Calculations on Al3Co6Fe (space group #11) with DFT-r2SCAN yield a volumetric mass density of 7.11 g/cc, an energy above the lowest-energy combination of other phases of 34 meV per atom, an atomisation energy per atom of 4.72 eV atom⁻¹ and a DOS at the Fermi level of 0.19 per eV per atom.

Calculations on Al2Co3Fe (space group #123) with DFT-r2SCAN yield a maximum on-site magnetic moment of 3.03 Bohr magnetons, a μ_0M_s of 0.89 T, an absolute spin polarisation at the Fermi level of 40 % and a FM stabilisation energy against the most favourable competing order of 21 meV per magnetic atom.

Calculations on the PtW (101) surface (space group #123) with RPBE yield a DFT-RPBE adsorption energy Ead of molecularly adsorbed N2 of -0.52 eV.

As measured, BaSe (Fm-3m) has a smallest direct gap of 3.66 eV (NaCl structure, 2 K, at X). With G0W0@r2SCAN, we obtain for rock salt barium monoselenide (space group #225) (start: r²SCAN) a lowest direct Eg^QP (G0W0 from r2SCAN) of 3.80 eV and a r2SCAN-based G0W0 direct–fundamental gap difference of 0.22 eV.